Q: What does r2SCAN give for zinc-blende AlP?
A: The mean phonon frequency (Al) is 311 cm-1 and the mean phonon frequency (P) is 306 cm-1.

Task: estimate the r2SCAN+rVV10 result for C8H4K2O4 (P21/c).
Answer: mean phonon frequency (K) 136 cm-1, mean phonon frequency (H) 1652 cm-1, mean phonon frequency (C) 887 cm-1 and mean phonon frequency (O) 477 cm-1

Q: What does r2SCAN give for W7Mo (Im-3m)?
A: The mean phonon frequency (W) is 160 cm-1 and the mean phonon frequency (Mo) is 218 cm-1.

Q: What does r2SCAN give for CaCu₃Sn₄O₁₂ (Im3̄)?
A: The mean phonon frequency (Ca) is 156 cm-1, the mean phonon frequency (Cu) is 213 cm-1, the mean phonon frequency (Sn) is 216 cm-1 and the mean phonon frequency (O) is 445 cm-1.

Task: estimate the r2SCAN result for Li2BaMg(PO4)2 (P-3).
Answer: mean phonon frequency (Li) 382 cm-1, mean phonon frequency (Ba) 114 cm-1, mean phonon frequency (Mg) 302 cm-1, mean phonon frequency (P) 646 cm-1 and mean phonon frequency (O) 505 cm-1

Q: What does r2SCAN give for KTl(CN)4 (I41/a)?
A: The mean phonon frequency (K) is 84 cm-1, the mean phonon frequency (Tl) is 78 cm-1, the mean phonon frequency (C) is 625 cm-1 and the mean phonon frequency (N) is 478 cm-1.

Task: estimate the r2SCAN result for EuRu₂Si₂ (I4/mmm).
Answer: mean phonon frequency (Eu) 96 cm-1, mean phonon frequency (Ru) 191 cm-1 and mean phonon frequency (Si) 333 cm-1

Task: estimate the r2SCAN result for RuAsTe (P2₁/c).
Answer: mean phonon frequency (Ru) 202 cm-1, mean phonon frequency (As) 186 cm-1 and mean phonon frequency (Te) 162 cm-1

Task: estimate the r2SCAN result for monoclinic double perovskite Sr₂InNbO₆.
Answer: mean phonon frequency (Sr) 129 cm-1, mean phonon frequency (In) 186 cm-1, mean phonon frequency (Nb) 258 cm-1 and mean phonon frequency (O) 392 cm-1

Q: What does r2SCAN give for Zr3Ti2Ga3 (P63/mcm)?
A: The mean phonon frequency (Zr) is 154 cm-1, the mean phonon frequency (Ti) is 204 cm-1 and the mean phonon frequency (Ga) is 165 cm-1.

Q: What does r2SCAN give for cubic Mg₂Sn?
A: The mean phonon frequency (Mg) is 196 cm-1 and the mean phonon frequency (Sn) is 108 cm-1.

Q: What does r2SCAN give for Mn2Co21B6 (Fm-3m)?
A: The mean phonon frequency (Mn) is 197 cm-1, the mean phonon frequency (Co) is 211 cm-1 and the mean phonon frequency (B) is 485 cm-1.